YZnSn2 (P4/nmm), +0.5% biaxial strain in the (001) plane / DFT-PBEsol / theoretical band gap: 0.00 eV
Mg5Y3 (I4/mmm) / AM05 / average DOS within approximately ±0.2 eV of the Fermi level: 0.804 states/eV per atom
Nb2BC (Amm2), at the lattice parameters of V2BC / DFT-PBEsol / lowest Γ-point phonon frequency excluding acoustic modes (imaginary reported as negative): 288.4 1/cm
BaSr3Cl4F4 (I4mm) / DFT-r2SCAN / static ε_r: 8.5